DFT results

[HISS] rhombohedral In₂Au₃P₅ [R3m, No. 160]: calculated band-gap energy = 0.00 eV
[LAK] rhombohedral In₃S [R3̄m, No. 166]: formation enthalpy = -0.33 eV atom⁻¹
[HSE06 hybrid DFT] Sc2In2Y3N7 [R3m] (remark: doubtful: it includes the strain energy of another functional's geometry): formation enthalpy = -1.27 eV atom⁻¹
[AM05] trigonal CaBeSbH [P3m1, No. 156]: CBM effective mass = 0.52 m_0
[HSE06 hybrid DFT] tetragonal Ag₄OBrI [I4mm, No. 107], on the lattice of Na4OBrI: calculated minimum vertical band gap = 2.374 eV
[HLE17] rock-salt BaO, +2.4% uniaxial strain along [001]: calculated minimum vertical band gap = 3.171 eV [experiment: unstrained BaO (NaCl type, Fm-3m): smallest direct gap 3.98 eV (single crystal, 2 K, direct gap at X point)]
[r2SCAN meta-GGA] tetragonal LiCuAl₂Se₄ [I4̄, No. 82]: cell length a = 5.694 Å, unit-cell edge length c = 10.98 Å, ρ = 4.109 g cm⁻³, mean nearest-neighbour distance = 2.417 Å
[DFT (PBEsol)] orthorhombic HfSi₃O₈ [Immm, No. 71]: ρ = 5.982 g cm⁻³, mean nearest-neighbour distance = 1.808 Å, cell length a = 5.693 Å, b lattice parameter = 6.037 Å, unit-cell edge length c = 6.313 Å, mean separation ⟨d⟩ between silicon and its 6 closest neighbors = 1.825 Å
[r2SCAN meta-GGA] triclinic Ca₂C₄N₄SeS₃ [P1, No. 1]: formation enthalpy = -0.52 eV atom⁻¹
[DFT (PBEsol)] tetragonal ScAlIr₂ [P4/mmm, No. 123]: density of states N(E) averaged over approximately E_F ± 0.4 eV = 0.186 states/eV per atom, polycrystalline shear modulus in the Voigt-Reuss-Hill approximation = 99.30 GPa, isotropic Young's modulus in the Voigt–Reuss–Hill (VRH) scheme = 257.7 GPa, maximum zone-centre phonon frequency ω_max of the modelled cell = 345.4 cm^-1, Poisson's ratio (Voigt–Reuss–Hill average) = 0.298, longitudinal wave velocity of the polycrystalline aggregate = 5.178 km/s
[DFT (PBEsol)] trigonal TaMoN₂ [P321, No. 150]: density of states N(E) averaged over approximately E_F ± 0.4 eV = 0.527 states/eV per atom, polycrystalline shear modulus in the Voigt-Reuss-Hill approximation = 107.9 GPa, isotropic Young's modulus in the Voigt–Reuss–Hill (VRH) scheme = 291.5 GPa, elastic modulus C11 = 437.0 GPa, elastic modulus C12 = 301.1 GPa, elastic modulus C13 = 210.7 GPa
[DFT (PBEsol)] tetragonal HfZrSc₂Ga₄Sb₄ [I4mm, No. 107]: density of states N(E) averaged over approximately E_F ± 0.4 eV = 0.523 states/eV per atom, polycrystalline shear modulus in the Voigt-Reuss-Hill approximation = 30.67 GPa, isotropic Young's modulus in the Voigt–Reuss–Hill (VRH) scheme = 81.71 GPa, elastic modulus C11 = 190.1 GPa, elastic modulus C12 = 9.88 GPa, elastic modulus C13 = 52.78 GPa
[r2SCAN+D3(BJ)] trigonal Ba₂NH [P3̄m1, No. 164]: formation enthalpy = -0.76 eV atom⁻¹
[r2SCAN meta-GGA] trigonal V₃WGa₂C₂ [P3m1, No. 156]: phonon-limited in-plane resistivity ρ_ab at 300 K = 15.90 μΩ cm, ρ_c (phonon-limited, 300 K) = 100.6 μΩ cm, EPC constant λ = 0.330, 300 K electron mean free path = 6.036 nm
[MACE-MPA-0 (machine-learned potential)] Gd2Co5IrPt4 [Immm]: cell volume per atom = 16.3 A^3/atom
[PET-OMat-S+D3(BJ) (machine-learned potential)] rhombohedral InAlP₂ [R3m, No. 160], +2% biaxial strain in the (11-20) plane: E_strained − E_unstrained = 8.646 meV atom⁻¹, direction-averaged in-plane stress σ_ip (positive for tension) = 2.968 GPa
[PET-OMat-S (machine-learned potential)] alpha-BiFeO₃ (remark: without LO-TO splitting): highest phonon wavenumber at q = 0 (without LO–TO splitting) = 621 cm^-1 [experiment: highest zone-centre phonon 598.84 cm⁻¹ (R3c, E mode, highest Raman-active mode)]
[WC] cubic Sc₂AlHg [Fm3̄m, No. 225], on the lattice of Sc2AlIn: density of states N(E) averaged over approximately E_F ± 0.2 eV = 0.872 states/eV per atom, mean magnitude of the group velocity on the Fermi surface = 2.707 10⁵ m/s
[DD-RSH-CAM] tetragonal Rb₃TlCl₄ [I4/mmm, No. 139]: calculated band-gap energy = 6.53 eV
[r2SCAN meta-GGA] rhombohedral Rb₄ZnSb₂ [R3̄m, No. 166]: hole conductivity effective mass (directional harmonic mean) = 1.981 m_0
[DFT (PBEsol)] cubic Zn₂Sc₆O [Fm3̄m, No. 225]: Poisson's ratio (Voigt–Reuss–Hill average) = 0.226, longitudinal wave velocity of the polycrystalline aggregate = 6.066 km/s, v_t (polycrystal) = 3.611 km/s, θ_D from elastic constants = 453.3 K
[r2SCAN meta-GGA] trigonal Tl₇InS₄ [P3m1, No. 156]: CBM effective mass = 0.24 m_0
[optB88-vdW] SrMnGe [P4/nmm]: calculated band-gap energy = 0.00 eV
[DFT (PBEsol)] tetragonal Ta₂Ge [I4/mcm, No. 140]: cell volume per atom = 16.5 A^3/atom